formula & symmetry & theory & result \\
\hline
Hg3GaSn2F9 & P-1 & r²SCAN & volume 19.7 Å³/atom \\
RbSrCl3 & Pnma & r2SCAN+rVV10 & lowest optical vibration 26 cm⁻¹; top vibration frequency 262 cm⁻¹ \\